## CdMgS2(11-20) surface (space group P3m1), 8.1 Å thick layer
GGA-PBEsol results
surface energy per unit area: 0.49 J m⁻²

## VTl3Se4 (space group I-43m)
TPSS results
remark: doubtful: it includes the strain energy of another functional's geometry
enthalpy of formation: -0.53 eV per atom